{"formula": "Rh-rich APB on (1 0 0) with R = 1/2[1 -1 1] in CsCl-type RhAl", "xc": "PBEsol", "remark": "not checked against measurements", "antiphase boundary energy at the chemical potential of elemental Al [J m-2]": 4.354}
{"formula": "the antiphase boundary on (0 0 1) with displacement vector 1/2[1 -1 0] in L12 Al3Sc", "xc": "PBEsol", "remark": "not checked against measurements", "APB energy [J m-2]": 0.340}
{"formula": "Al-rich antiphase boundary on (1 0 1) with displacement vector 1/2[1 -1 0] in L12 Al3Li", "xc": "r2SCAN", "remark": "not checked against measurements", "antiphase boundary energy at the chemical potential of elemental Al [J m-2]": 0.151}
{"formula": "the Ni-rich antiphase boundary on (1 0 0) with displacement vector 1/2[1 -1 1] in CsCl-type NiAl", "xc": "r2SCAN", "remark": "not checked against measurements", "antiphase boundary energy at the chemical potential of elemental Al [J m-2]": 2.694}